Calculated properties

r2SCAN predicts that MgCu4P2 [P4_2/mnm] (ε_biax = -2.4% in the (001) plane, all other strains zero) has a lowest optical-branch frequency at the BZ center (negative for an imaginary mode) of 84.94 cm⁻¹.
PBEsol predicts that Ba2Sr2InGa3Al4 [I4mm] (+3% shear strain between [110] and [001]) has a lowest optical-branch frequency at the BZ center (negative for an imaginary mode) of 63.78 cm⁻¹.
PBEsol gives Ca3Ni2O5 [Immm] (remark: doubtful) a lowest optical-branch frequency at the BZ center (negative for an imaginary mode) of -90.32 cm⁻¹.
PBEsol gives Ga2TaAsO8 [Cmmm] a lowest optical-branch frequency at the BZ center (negative for an imaginary mode) of -76.30 cm⁻¹.
HSE06 gives CdHfN2 [R-3m] a lowest optical-branch frequency at the BZ center (negative for an imaginary mode) of 66.77 cm⁻¹.
r2SCAN predicts that Cd3HgZn2Te6 [P3m1] has a lowest optical-branch frequency at the BZ center (negative for an imaginary mode) of 18.11 cm⁻¹, a Tr(κL)/3 at room temperature of 2.079 W/(m K), a lattice thermal conductivity κ⊥ (normal to c) at room temperature of 2.375 W/(m K) and a κl,avg (300 K, no isotope scattering) of 2.101 W/(m K).
r2SCAN predicts that Y2AgSn [P4/mmm] has a lowest optical-branch frequency at the BZ center (negative for an imaginary mode) of 38.71 cm⁻¹.
optB88-vdW predicts that Sn2NbTe2 [I4/mmm] has a lowest optical-branch frequency at the BZ center (negative for an imaginary mode) of 51.38 cm⁻¹.
r2SCAN predicts that MgAu2SnTe4 [I-4] has a lowest optical-branch frequency at the BZ center (negative for an imaginary mode) of 13.82 cm⁻¹.
rVV10 gives AlS [Fmm2] a lowest optical-branch frequency at the BZ center (negative for an imaginary mode) of 84.75 cm⁻¹.
SevenNet-0+D3(BJ) (machine-learned potential) gives Ga2PbBr6 [R3] a lowest optical-branch frequency at the BZ center (negative for an imaginary mode) of 22.71 cm⁻¹.
r2SCAN gives MoSi2-type Au2Al (biaxial ε∥ = +1%, (001) plane) a lowest optical-branch frequency at the BZ center (negative for an imaginary mode) of 87.99 cm⁻¹.
r2SCAN+D3(BJ)-ATM predicts that BaLuO6Br [P312] (pressure: 3 GPa) has a lowest optical-branch frequency at the BZ center (negative for an imaginary mode) of -46.68 cm⁻¹, a mean high-frequency relative permittivity of 3.617 and a static refractive index n(0) averaged over directions of 1.902.
HSE06 predicts that chalcopyrite copper aluminum diselenide (under uniaxial strain of +2.25% in the [110] direction, other dimensions fixed) has a lowest optical-branch frequency at the BZ center (negative for an imaginary mode) of 62.53 cm⁻¹.
r2SCAN predicts that Ti6IrBi [Pm-3] (+1.5% biaxial strain in the (001) plane, other dimensions held) has a lowest optical-branch frequency at the BZ center (negative for an imaginary mode) of 90.09 cm⁻¹.
PBEsol gives Y2LaSi6 [P6/mmm] a lowest optical-branch frequency at the BZ center (negative for an imaginary mode) of 101.6 cm⁻¹, a phonon-limited in-plane resistivity ρab at room temperature of 25.99 μΩ-cm, a 300 K lattice-scattering resistivity along c of 39.77 μΩ-cm, a total EPC strength λ of 0.910 and an electronic mean free path at room temperature of 3.561 nm.